Crystal & Space group & Theory & Remark & Highest optical phonon frequency at Γ [cm⁻¹] \\
\hline
W$_{2}$MoSi$_{6}$ & C222, orthorhombic & DFT (PBEsol) & without LO-TO splitting & 422 \\
BSb & P6$_{3}$/mmc, hexagonal & rev-vdW-DF2 & without LO-TO splitting & 703 \\
In$_{2}$Al$_{4}$NP$_{5}$ & Cm, monoclinic & PET-OMat-S (machine-learned potential) & without LO-TO splitting & 510 \\
1T-PtSe$_{2}$ & - & rev-vdW-DF2 & without LO-TO splitting & 213 \\